DFT results

At the rev-vdW-DF2 level, SiH2I adsorbed on the Si-terminated Mo3Si(110) surface pre-covered by 14.8 F nm⁻² (periodic surface cell of 1.35 square nanometres) (remark: the surface itself rearranges; the layer rearranges into a lower form than its reference; the layer has a lower arrangement that the search missed; may include a further rebuilding of the surface) shows a shortest bond from adsorbate Si to surface Si of 2.62 Å, a shortest adsorbate-to-substrate Si–Mo bond distance of 2.73 Å, a shortest adsorbate-to-substrate H–Mo bond distance of 1.87 Å, a largest Si-H bond length inside the adsorbate of 1.64 Å and a silicon–iodine bond length in the adsorbate of 2.45 Å.
According to rev-vdW-DF2, SiH2I adsorbed on Ni/Si-terminated NiSi(111) precovered with 1.3 iPr-amd per nm² (1.54 nm² cell, iPr-amd: N,N'-diisopropylacetamidinate) has a shortest bond from adsorbate Si to surface Si of 2.33 Å, a silicon–hydrogen bond length in the adsorbate of 1.49 Å and a silicon–iodine bond length in the adsorbate of 2.51 Å.